Computed values

Q: What does DFT-LDA give for Si-I?
A: The aggregate compressional wave velocity VP is 8.781 km/s, the shear sound speed (polycrystalline) is 5.234 km/s and the Debye temperature (elastic) is 640.2 K.
In the lab, Si (Fd-3m) shows a longitudinal speed of sound of 9 km/s (cubic), a transverse speed of sound of 5.41 km/s and a Debye temperature of 640 K.

Task: estimate the PET-OMat-S (machine-learned potential) result for GaAl5As2Sb4 (C2).
Answer: aggregate compressional wave velocity VP 4.746 km/s, shear sound speed (polycrystalline) 2.737 km/s and Debye temperature (elastic) 298.2 K

Task: estimate the DFT (PBE) result for L10 PdNi.
Answer: aggregate compressional wave velocity VP 5.090 km/s, shear sound speed (polycrystalline) 2.579 km/s and Debye temperature (elastic) 363.9 K

Q: What does SevenNet-l3i5 (machine-learned potential) give for zinc-blende HgSe?
A: The aggregate compressional wave velocity VP is 2.824 km/s, the shear sound speed (polycrystalline) is 1.291 km/s and the Debye temperature (elastic) is 138.1 K.
As measured, it has a Debye temperature of 152 K (zinc blende, from elastic constants).

Task: estimate the PET-OMat-S (machine-learned potential) result for GaLiGe (F-43m).
Answer: aggregate compressional wave velocity VP 4.408 km/s, shear sound speed (polycrystalline) 2.599 km/s and Debye temperature (elastic) 326.6 K

Task: estimate the DFT (PBEsol) result for GaIn3S4 (Pm).
Answer: aggregate compressional wave velocity VP 3.541 km/s, shear sound speed (polycrystalline) 2.092 km/s and Debye temperature (elastic) 245.4 K

Q: What does PET-OMat-S (machine-learned potential) give for Al2Ga4As5N (Pm)?
A: The aggregate compressional wave velocity VP is 5.100 km/s, the shear sound speed (polycrystalline) is 2.933 km/s and the Debye temperature (elastic) is 351.4 K.

Task: estimate the DFT (PBE) result for Li2AlBS4 (I-4).
Answer: aggregate compressional wave velocity VP 6.680 km/s, shear sound speed (polycrystalline) 3.653 km/s and Debye temperature (elastic) 465.7 K

Task: estimate the DFT (PBE) result for Ni2Rb3KO4 (Amm2).
Answer: aggregate compressional wave velocity VP 3.436 km/s, shear sound speed (polycrystalline) 1.870 km/s and Debye temperature (elastic) 218.2 K

Q: What does PET-OMat-S (machine-learned potential) give for InAl2B3Sb3As3 (Cm)?
A: The aggregate compressional wave velocity VP is 4.517 km/s, the shear sound speed (polycrystalline) is 2.502 km/s and the Debye temperature (elastic) is 296.0 K.

Q: What does GFN1-xTB (tight binding) give for InAl5P3As3 (Cm)?
A: The aggregate compressional wave velocity VP is 5.420 km/s, the shear sound speed (polycrystalline) is 2.847 km/s and the Debye temperature (elastic) is 337.4 K.

Task: estimate the DFT (PBEsol) result for Zn4Li4As3P (P-43m).
Answer: aggregate compressional wave velocity VP 5.226 km/s, shear sound speed (polycrystalline) 3.190 km/s and Debye temperature (elastic) 411.9 K